At the r2SCAN level, Ti3Ga4 (Immm) (uniaxial [100] strain of +1%) shows a longest distance from Ga to its first shell of neighbours of 3.101 Å and a mean transverse strain of -0.261 %.
According to r2SCAN, Fe3GaN (Cmcm) (+1% biaxial strain in the (001) plane) has a longest distance from Ga to its first shell of neighbours of 2.850 Å and a strain normal to the (001) plane of -0.551 %.
At the r2SCAN level, HfCuGa2 (Cmcm) (under 4 GPa pressure) shows a longest distance from Ga to its first shell of neighbours of 3.211 Å and a change in volume of -2.872 %.
At the HSE06 level, ordered In0.2Ga0.8P0.4As0.6 (Imm2) ((001) in-plane biaxial strain of -1.5%) shows a longest distance from Ga to its first shell of neighbours of 2.443 Å and a strain normal to the (001) plane of 1.303 %.